Relaxed structures from a DFT study of the aqueous cleavage of the Si-O bond of Si(CH3)(OH)2-OSi(OH)3 (a cluster model of a low-k organosilicate) by HF with H3PO4; 3 further explicit waters, its parts already together

They can include metastable forms and fragments. Learned potentials proposed many of the starting structures.

The reactants' complex (1 C, 1 F, 18 H, 13 O, 1 P and 2 Si atoms, singlet), relaxed in B3LYP-D4 in a continuum of water:
36
pbc="F F F"
C -0.76 3.817 0.302
Si -0.514 2.02 0.023
O 0.558 1.373 1.113
O -1.952 1.24 0.209
O 0.086 1.725 -1.477
Si 0.524 0.636 -2.599
O 1.759 -0.276 -2.003
O -0.689 -0.362 -3.02
O 0.982 1.503 -3.903
F 2.762 0.377 0.267
O 1.46 -2.722 -1.141
P 1.345 -2.761 0.422
O 1.636 -4.258 0.819
O -0.026 -2.414 0.919
O 2.479 -1.907 1.045
O -1.855 -1.284 -0.751
O -0.284 -0.524 2.642
O -2.731 0.225 2.673
H -1.474 4.232 -0.427
H 0.195 4.356 0.201
H -1.153 3.998 1.315
H 1.456 1.058 0.794
H -2.628 0.756 1.849
H 2.248 0.067 -1.198
H -1.155 -0.818 -2.274
H 1.309 1.043 -4.689
H 2.607 -0.909 0.72
H 1.553 -1.799 -1.547
H 2.505 -4.608 0.553
H -2.002 0.307 -0.133
H -2.668 -1.81 -0.783
H -1.228 -1.774 -0.162
H 0.091 0.255 2.097
H -0.212 -1.327 2.016
H -2.941 0.862 3.374
H -1.282 -0.298 2.755

The products' complex (1 C, 1 F, 18 H, 13 O, 1 P and 2 Si atoms, singlet), relaxed in B3LYP-D4 in a continuum of water:
36
pbc="F F F"
C 2.973 0.87 1.108
Si 1.352 0.711 1.941
O 0.911 -0.856 2.09
O 0.209 1.607 1.185
O 1.465 -2.578 0.016
Si 0.174 -2.422 -0.964
O 0.423 -3.356 -2.278
O -1.242 -2.917 -0.283
O -0.047 -0.841 -1.298
F 1.475 1.303 3.451
O 0.714 3.131 -0.869
P 0.726 2.511 -2.317
O 1.413 3.409 -3.266
O -0.771 2.272 -2.752
O 1.431 1.105 -2.227
O -1.676 -1.577 2.128
O -2.246 0.594 -1.349
O -2.338 0.915 1.316
H 3.752 0.336 1.673
H 3.262 1.93 1.029
H 2.923 0.448 0.093
H -0.04 -1.111 2.235
H -0.768 1.407 1.28
H 1.292 -3.354 -2.708
H -1.41 -3.868 -0.19
H -0.954 -0.427 -1.339
H -2.27 0.009 1.71
H 0.493 2.518 -0.099
H -1.674 -2.152 1.33
H -1.342 1.672 -2.181
H -2.057 -2.103 2.847
H -3.078 0.303 -1.752
H -2.43 0.77 -0.39
H 1.435 -2.01 0.821
H -2.979 1.411 1.848
H 0.9 0.342 -1.84

The reactants' complex (1 C, 1 F, 18 H, 13 O, 1 P and 2 Si atoms, singlet), relaxed in B3LYP-D4 in a continuum of water:
36
pbc="F F F"
C -2.017 -1.821 2.421
Si -0.518 -1.044 1.709
O -0.734 0.582 1.581
O 0.83 -1.21 2.676
O -0.145 -1.689 0.258
Si 0.065 -1.705 -1.349
O 0.205 -3.298 -1.711
O -1.216 -1.035 -2.129
O 1.345 -0.842 -1.837
F -3.584 -0.869 -0.842
O 3.241 -0.017 -0.159
P 2.967 0.978 0.911
O 1.627 1.762 0.685
O 2.866 0.424 2.369
O 4.144 2.02 1.108
O 1.119 2.65 -1.607
O -1.301 1.698 -2.307
O -2.83 1.276 -0.083
H -1.866 -2.906 2.538
H -2.879 -1.663 1.756
H -2.25 -1.393 3.408
H -2.122 1.105 0.585
H 1.171 -2.103 2.848
H 0.339 -3.552 -2.636
H -2.115 -1.156 -1.746
H 2.055 -0.564 -1.198
H 4.569 2.319 0.286
H 0.035 1.119 1.285
H 1.432 2.107 -0.288
H 2.107 -0.217 2.533
H 1.766 2.324 -2.253
H 0.238 2.306 -1.915
H -1.233 0.717 -2.406
H -1.686 2.028 -3.134
H -2.338 1.602 -0.879
H -3.287 0.066 -0.48

An intermediate (1 C, 1 F, 18 H, 13 O, 1 P and 2 Si atoms, singlet), relaxed in B3LYP-D4 in a continuum of water:
36
pbc="F F F"
C 1.542 3.125 -0.465
Si 1.997 1.699 0.654
O 0.906 1.198 1.878
O 3.474 0.898 0.476
O 1.207 0.472 -0.419
Si 1.512 -1.029 -0.968
O 3.104 -1.375 -0.849
O 0.594 -2.111 -0.114
O 1.108 -1.214 -2.541
F 2.727 2.752 1.853
O -0.648 -0.739 1.981
P -2.185 -0.482 1.866
O -2.534 0.698 1.024
O -2.778 -0.227 3.31
O -2.812 -1.84 1.424
O -1.656 -0.764 -2.711
O -1.188 1.184 -1.073
O -1.943 -2.734 -0.848
H 0.514 3.455 -0.236
H 1.562 2.836 -1.526
H 2.205 3.99 -0.317
H 1.029 1.651 2.726
H 4.19 1.269 1.013
H 3.561 -0.655 -0.35
H 0.237 -1.777 0.736
H 0.158 -1.114 -2.771
H -0.967 -2.695 -0.686
H -0.011 0.102 1.944
H -2.243 -0.707 -3.481
H -2.598 -0.919 3.971
H -1.963 -1.525 -2.161
H -1.47 0.492 -1.764
H -1.754 1.012 -0.23
H -0.221 0.95 -0.817
H -2.156 -3.658 -1.055
H -2.505 -2.216 0.526
